LAK on r2SCAN geometries predicts that an In atom (bonded to 5 O; 3.66 Å from the defect) at interstitial H (charge +1; as a hydroxyl; nearest metals Ga at 2.3 Å, Zn at 2.4 Å, Zn at 2.5 Å, Zn at 2.6 Å and In at 3.1 Å) in a-InGaZnO (In:Ga:Zn = 1:1:2) (remark: such values missed their lab check, which had only other elements; a learned potential made the glass; the sign means little, as η is near 1) has a nuclear quadrupole interaction constant C_Q(¹¹⁵In) of 84 MHz.

r2SCAN on HSE06 geometries gives Hf on In's site next to a vacancy of In in InGaZnO4 (P2/m) (Ga and Zn ordered in rows, charge -1, spin 1/2, on the In site with 6 O at a mean 2.19 Å and the In site with 6 O at a mean 2.19 Å, about C1 symmetry, nucleus: In with 6 O at 2.14 to 2.22 Å, 5.07 Å from the atom with the most spin) a net spin within the atom's Voronoi cell of 0.000 electrons.

r2SCAN+rVV10//rev-vdW-DF2 predicts that Ti(HBr)(NH₂)* formation from Ti(NH₃)Br* on N/Ti-terminated TiN(100) (remark: the same calculation in rev-vdW-DF2 missed its lab check; a lower path, on which other bonds change too, may exist) has an Ea from the adsorbed reactant of 2.63 eV.

HSE06 + a hydrogenic model with r2SCAN's band mass gives S on N's site in wurtzite InN (P63mc) (remark: an unsure finite-size correction; this method missed its lab check) a (1+/0) donor level above the valence band of 0.68 eV and a (1+/0) donor level below the conduction band of 0.00 eV.

r2SCAN+rVV10 predicts that Bi-doped m-HfO₂ (P21/c), 6.25 cat% Bi, with 1.56% compensating O vacancies (fully relaxed Hf₃₀Bi₂O₆₃ supercell, one special quasi-random structure) (remark: not checked against measurements) has an E − E_Pca2_1 of -24.3 meV per formula unit.

harmonic transition-state theory on RPBE//rev-vdW-DF2 predicts that the reaction SiF2CH3* → SiFCH3* + F* on Si-terminated NiSi2(111) has a log10 of the rate constant of the forward reaction in s⁻¹ at 200 °C of 0.8, a log10 of the rate constant of the forward reaction in s⁻¹ at 300 °C of 2.8, a log10 of the rate constant of the forward reaction in s⁻¹ at 400 °C of 4.2 and a log₁₀(k_−1/s⁻¹), reverse step, per site with θ = 1 for each reacting adsorbate, T = 300 °C of 5.7.

DFT (r2SCAN) gives C solute at the bcc Mo Σ3 (110) twist boundary (interstitial solute, areal density 2.37 nm⁻²) a min. C-Mo interatomic distance, d_min of 2.05 Å, a C solute Bader net charge of -1.56 e and a dilation normal to the GB plane relative to the clean GB of 0.13 Å.

r2SCAN ΔSCF gives the Y_Hf-Vac_O complex in monoclinic HZO (Pc, no. 7) (polar orthorhombic phase, Hf and Zr in alternate (001) planes, charge +1, on the O site with 2 Hf at 2.04 to 2.13 Å and 1 Zr at 2.17 Å, atom: Zr with 6 O at 2.01 to 2.18 Å, 2.4 Å from the defect) (remark: such values missed their lab check, which had only other elements) a Zr 3d core-level shift relative to the perfect crystal of 0.16 eV, an initial-state Zr 3d binding-energy shift with respect to the pristine crystal of 0.17 eV and a screening contribution to the Zr 3d binding-energy shift with respect to the pristine crystal of -0.01 eV.

CCSD(T)//ωB97X-D3(BJ) gives the CO⁺ + GaCl₃ + 2e⁻ fragmentation channel of gas-phase GaCl₃(CO) under electron impact (remark: not checked against measurements) an Eth (thermochemical, 0 K) of 14.30 eV.

RPBE//rev-vdW-DF2 gives Cl adsorbed on the Al/Ni-terminated (110) surface of NiAl with 8.5 preadsorbed O atoms per nm² (surface cell area 0.94 nm²) (remark: the same calculation in rev-vdW-DF2 missed its lab check on clean surfaces; the surface itself rearranges; the layer rearranges into a higher form than its reference, and a lower one may exist) an E_ads (negative if bound) of -2.59 eV and a ΔE_ads relative to the clean surface (positive = weaker adsorption) of 0.18 eV.

hybrid DFT (HSE06) gives Ge on N's site in β-Si3N4 (P63/m) (charge 0, spin 1/2, on the N site with 3 Si at a mean 1.73 Å, about C3h symmetry, nucleus: Si with 4 N at 1.71 to 1.74 Å, 4.4 Å from the atom with the most spin, mean of 6 alike) (remark: this charge is never the stable one; the isotropic part lacks core polarization) an isotropic part of the ²⁹Si hyperfine tensor of -4.14 MHz and an anisotropic ²⁹Si hyperfine constant b (A∥ = a + 2b) of -0.48 MHz.

rev-vdW-DF2 predicts that SiHI₃(ads) on Si-terminated TiSi₂(111), C54 phase (remark: some starts fell apart, so it may be short-lived) has a change in zero-point vibrational energy (ZPVE) upon adsorption of 0.01 eV, a total net Bader charge summed over the adsorbate atoms of -0.02 e, an adsorption-induced work function shift Δφ for a surface area of 1.36 nm² per adsorbate of -0.42 eV and a harmonic ν_max of the adsorbate of 2155 cm^-1.